r2SCAN+rVV10 gives the reaction Ru(acac)2(CO)2 → Ru(acac)(CO)2* + acac* (opening one of the surface's Si-Si bonds; Ru(acac)2(CO)2 = bis(acetylacetonato)dicarbonylruthenium) on Si(100) (2×1) reconstructed surface with every dimer atom capped by one H (2.36 nm² surface unit cell) (remark: other bonds change too) a product-state length of the newly formed Ru–Si bond of 2.32 angstrom and a product-state length of the newly formed O–Si bond of 1.68 angstrom.